revPBE predicts that tetragonal LaMnSi (P4/nmm) has a magnetization M of 0.61 Bohr magnetons per atom. Experimentally, LaMnSi (P4/nmm) has a saturation moment per atom of 0.08 μB (PbFCl type).